First-principles data

Within SevenNet-l3i5+D3(BJ) (machine-learned potential), a neutral Ga antisite on the In site (site 1 of 4) in In2Ga2Se3Te [P3m1] (48-atom supercell, referenced to the pure elements) is found to have a formation energy E_f of -0.22 eV. A neutral Bi antisite on the Te site (site 3 of 3) in Sn4BiTe5 [R-3m] (30-atom supercell, referenced to the pure elements) was studied in MACE-MPA-0 (machine-learned potential), where its formation energy E_f equals 0.53 eV. A neutral P vacancy in ThFe4P12 [Im-3] (34-atom supercell, referenced to the pure elements) was studied in HSE06 (remark: doubtful: it includes the strain energy of another functional's geometry), where its formation energy E_f equals 3.89 eV. A neutral Zn self-interstitial in Cd2Zn3S2Se3 [Imm2] (30-atom supercell, referenced to the pure elements) was studied in r2SCAN, where its formation energy E_f equals 2.59 eV. A neutral Zn vacancy (next to 6 Al, 4 Ti and 2 Zn) in Ti2Zn3Al3 [Pmmm] (32-atom supercell, referenced to the pure elements) was studied in OFR2 (remark: doubtful: it includes the strain energy of another functional's geometry), where its formation energy E_f equals 1.84 eV. Within optB88-vdW, neutral interstitial H in Ti5AuIn4 [P4/mmm] (40-atom supercell, referenced to the pure elements) (remark: doubtful: it includes the strain energy of another functional's geometry) is found to have a formation energy E_f of 0.10 eV. A neutral Au-on-Ag antisite (site 1 of 2) in PdAuAg6 [P-6m2] (24-atom cell, from the pure elements) was studied in AM05 (remark: doubtful: it includes the strain energy of another functional's geometry), where its formation energy E_f equals -0.11 eV. A neutral Ni antisite on the Al site (next to 3 Ni) in NiAgAl3 [R3m] (35-atom supercell, referenced to the pure elements) was studied in r²SCAN+rVV10, where its formation energy E_f equals -0.06 eV. A neutral Rh antisite on the Cu site (next to 12 Cu) in RhCu7 [Fm-3m] (Rh-rich limit, 32-atom supercell) was studied in HSE06 (remark: doubtful: it includes the strain energy of another functional's geometry), where its formation energy E_f equals 0.52 eV. Within PBEsol, a neutral Cr vacancy in LuCr4Al8 [I4/mmm] (26-atom supercell, referenced to the pure elements) (remark: doubtful) is found to have a formation energy E_f of 1.41 eV. Within GFN1-xTB (tight binding), a neutral Ir self-interstitial in face-centered cubic Ir (27-atom supercell, referenced to the pure elements) is found to have a formation energy E_f of 4.90 eV. Within PET-MAD-S 1.6 (machine-learned potential), a neutral Se vacancy in PtSeTe [P2_1/m] (24-atom supercell, referenced to the pure elements) (remark: doubtful: it relaxed to a cell whose proportions differ from the given one's by over 8%) is found to have a formation energy E_f of 1.72 eV. Within PBEsol, a neutral Cu vacancy in AuAgCuIn3 [C2/m] (36-atom supercell, referenced to the pure elements) is found to have a formation energy E_f of 0.19 eV. Within HSE06, a neutral W vacancy (next to 2 Mo, 1 Nb and 5 W) in NbW5Mo2 [C2/m] (24-atom supercell, referenced to the pure elements) (remark: doubtful: it includes the strain energy of another functional's geometry) is found to have a formation energy E_f of 4.65 eV. A neutral Al vacancy (next to 3 Al and 2 Rh) in BaRhAl6 [P4/mmm] (32-atom supercell, referenced to the pure elements) was studied in HSE06 (remark: doubtful: it includes the strain energy of another functional's geometry), where its formation energy E_f equals 2.56 eV. Within HSE06, a neutral O vacancy (next to 1 La and 3 Y) in LaYCN2O2 [P3m1] (28-atom supercell, referenced to the pure elements) (remark: doubtful: it includes the strain energy of another functional's geometry) is found to have a formation energy E_f of 6.71 eV. Within r2SCAN, a neutral O interstitial in RaAlO6I [P312] (27-atom cell, from the pure elements) (remark: doubtful: the cell's symmetry or starting geometry may have kept it from a lower structure) is found to have a formation energy E_f of 2.85 eV. A neutral Rb vacancy in Rb2Na3Br5 [C2/m] (30-atom supercell, referenced to the pure elements) was studied in PBEsol+D3(BJ) (remark: doubtful: it includes the strain energy of another functional's geometry), where its formation energy E_f equals 5.37 eV. Within HSE06, a neutral La vacancy (next to 1 Ga, 3 La and 2 Si) in La8Ga2Si [P-1] (33-atom supercell, referenced to the pure elements) (remark: doubtful: it includes the strain energy of another functional's geometry) is found to have a formation energy E_f of 0.46 eV. Within PBEsol, a neutral Mg antisite on the Ge site in Sr2Mg2SiGe [P4mm] (24-atom supercell, referenced to the pure elements) is found to have a formation energy E_f of 2.46 eV. Within PBEsol, a neutral Se vacancy (next to 4 Ni) in AuNi5Se8 [F-43m] (28-atom supercell, referenced to the pure elements) is found to have a formation energy E_f of 1.75 eV. A neutral Bi vacancy (site 2 of 3) in PbBi3Fe3TiO12 [P1] (40-atom cell, from the pure elements) was studied in PBEsol (remark: not the ground state; doubtful: two programs disagree under PBEsol), where its formation energy E_f equals 2.72 eV. Within SOGGA, a neutral Ti vacancy in TiCo2Pt [P4/mmm] (32-atom supercell, referenced to the pure elements) (remark: doubtful: it includes the strain energy of another functional's geometry) is found to have a formation energy E_f of 4.75 eV. Within HSE06, a neutral O vacancy (site 2 of 3) in Li4Fe3CoO8 [C2/m] (32-atom supercell, referenced to the pure elements) (remark: doubtful: it includes the strain energy of another functional's geometry) is found to have a formation energy E_f of 3.83 eV. Within r2SCAN, a neutral Bi vacancy in Ba4BiP [P4/mmm] (24-atom supercell, referenced to the pure elements) is found to have a formation energy E_f of 3.69 eV. Within HSE06, a neutral Ga vacancy in SrGa2S2Se2 [Cccm] (42-atom supercell, referenced to the pure elements) is found to have a formation energy E_f of 4.81 eV. A neutral Zn vacancy (site 5 of 6) in MgZn6O7 [R3m] (42-atom supercell, referenced to the pure elements) was studied in r²SCAN+D3(BJ) (remark: doubtful: it includes the strain energy of another functional's geometry), where its formation energy E_f equals 6.21 eV. Within LDA, a neutral Te vacancy in a sheet of ZrSeTe (36-atom supercell, referenced to the pure elements) (remark: doubtful: it includes the strain energy of another functional's geometry) is found to have a formation energy E_f of 1.99 eV. Neutral interstitial H in La5GeSe4 [I4/m] (30-atom supercell, referenced to the pure elements) was studied in PBEsol, where its formation energy E_f equals -0.04 eV. A neutral B interstitial in HfPtCuIn [F-43m] (32-atom cell, from the pure elements) was studied in BEEF-vdW (remark: doubtful: it includes the strain energy of another functional's geometry), where its formation energy E_f equals 2.33 eV. Within r²SCAN+rVV10, a neutral Al antisite on the Ni site in Nb2NiAl3 [P6_3/mmc] (36-atom supercell, referenced to the pure elements) (remark: doubtful: it includes the strain energy of another functional's geometry) is found to have a formation energy E_f of 0.77 eV. Within rVV10, a neutral Se antisite on the W site in WVS3Se [Imm2] (24-atom supercell, referenced to the pure elements) is found to have a formation energy E_f of 5.65 eV.